## Tl2ZnI4 (space group P21)
r2SCAN+rVV10 results
electron density of states mass: 1.3 m_e
effective density of conduction states at 300 K: 3.7e+19 per cm³
distance to the next conduction band: 0.02 eV
hole mass: 1.3 m_e
hole density of states mass: 3.0 m_e
effective density of valence states at 300 K: 1.3e+20 per cm³

## In4Br7 (space group C2/c)
r2SCAN+rVV10 results
electron density of states mass: 0.81 m_e
effective density of conduction states at 300 K: 1.8e+19 per cm³
distance to the next conduction band: 0.00 eV
hole mass: 3.9 m_e
hole density of states mass: 6.1 m_e
effective density of valence states at 300 K: 3.8e+20 per cm³

## Co2MnPaO6 (space group P1)
r2SCAN+U results
electron density of states mass: 5.3 m_e
effective density of conduction states at 300 K: 3.1e+20 per cm³
distance to the next conduction band of its spin: 0.99 eV
distance to the conduction bottom of the other spin: 1.06 eV
hole mass: 2.0 m_e
hole density of states mass: 1.3 m_e

## Y3In3PaSe8 (space group R-3m)
r2SCAN+rVV10 results
electron density of states mass: 6.1 m_e
effective density of conduction states at 300 K: 3.8e+20 per cm³
distance to the next conduction band of its spin: 0.01 eV
hole density of states mass: 15 m_e
effective density of valence states at 300 K: 1.5e+21 per cm³
distance to the next valence band of its spin: 0.21 eV